DFT results

non-crystalline InGaZnO4 formed by cooling at 270 kelvin per picosecond, O atom (bonded to 2 In and 2 Zn at 1.90 to 2.28 Å) (the higher in coupling of 2 such), defect-free quenched configuration #6 / HSE06 on r2SCAN geometries (remark: such values missed their lab check; a learned potential made the glass) / nuclear quadrupole coupling constant C_Q of ¹⁷O 1.33 MHz